DFT results

Formula & Space group & Method & Volume per atom [Å³/atom] \\
\hline
Ba$_{2}$AuAs$_{2}$ & C2/m, monoclinic & r2SCAN+rVV10 & 29.4 \\